DFT results

compound & space group & functional & result \\
\hline
rhombohedral KInH & No. 166 & DFT-PBEsol & elastic stiffness c44 9.19 GPa; ν_H 0.235; longitudinal wave speed c_L in a polycrystal 3.316 km/s; polycrystalline transverse sound velocity 1.951 km/s; Θ_D (elastic) 218.2 K \\
tetragonal SrIr2SnSb & No. 129 & PET-OMAD-S (machine-learned potential) & elastic stiffness c44 38.31 GPa; ν_H 0.359 \\
cubic Fe3NiN & No. 221 & DFT-r2SCAN & elastic stiffness c44 41.78 GPa; maximum atom-resolved spin moment 2.759 μB; ν_H 0.379; longitudinal wave speed c_L in a polycrystal 6.106 km/s; polycrystalline transverse sound velocity 2.696 km/s; Θ_D (elastic) 410.3 K \\
tetragonal Hf2FeIr2CoGa2 & No. 115 & SevenNet-0 (machine-learned potential) & elastic stiffness c44 29.74 GPa; ν_H 0.462 \\